First-principles data

compound & symmetry & method & result \\
\hline
orthorhombic AlMoGe & #43 & r²SCAN & crystal density 7.25 g/cm3; energy above the convex hull of competing phases 9 meV per atom; cohesive energy E$_{c}$ 4.62 eV per atom; total DOS at the Fermi energy 0.58 per eV per atom \\
monoclinic WTa$_{2}$Ga$_{9}$Ca$_{8}$RbSi$_{6}$O$_{42}$ & #5 & PBEsol & crystal density 4.67 g/cm3; energy above the convex hull of competing phases 26 meV per atom \\
monoclinic BiLa$_{2}$O$_{2}$ & #14 & r²SCAN & crystal density 7.21 g/cm3; energy above the convex hull of competing phases -107 meV per atom; cohesive energy E$_{c}$ 6.10 eV per atom \\
monoclinic SnNb$_{8}$C$_{6}$As$_{4}$ & #10 & r²SCAN & crystal density 7.03 g/cm3; energy above the convex hull of competing phases 157 meV per atom; cohesive energy E$_{c}$ 6.37 eV per atom; total DOS at the Fermi energy 0.55 per eV per atom \\